compound & case & theory & remark & ¹⁷O quadrupolar coupling constant C_Q [MHz] & quadrupolar asymmetry parameter ηQ \\
\hline
amorphous InGaZnO4 with a low mass density of 5.24 g cm⁻³ & O atom (bonded to 1 Ga and 3 Zn; 3.37 Å from the defect) at interstitial H (charge -1; as a hydroxyl; nearest metals Zn at 2.7 Å, In at 2.8 Å, Ga at 2.8 Å, In at 3.0 Å and Zn at 3.1 Å) & r²SCAN & such values missed their lab check; a learned potential made the glass; metals trap two of the electrons, and in HSE06 such forms are almost never as stable as charge +1; includes a lasting rearrangement of the glass & -2.61 & 0.89 \\